crystal; space group; system; functional; result
orthorhombic RbLi2BrCl2; Immm, no. 71; -1.6% uniaxial strain along [010]; hybrid DFT (HSE06); longest Rb bond length in the first coordination shell 3.505 Å
tetragonal TaVN; P4/nmm, no. 129; -; MACE-MPA-0 (machine-learned potential); "elastic stiffness c44 93.90 GPa; polycrystalline Poisson's ratio ν (Hill average) 0.312; polycrystalline longitudinal elastic wave velocity vl 6.045 km s⁻¹; polycrystalline transverse sound velocity 3.160 km s⁻¹; θD from elastic constants 463.6 K"
inverse Heusler Fe2CoSi; -; -; HSEsol; average volume per atom 10.8 Å³ per atom
orthorhombic Li2MgCl2Br2; Cmmm, no. 65; -; DFT-PBEsol; average volume per atom 20.9 Å³ per atom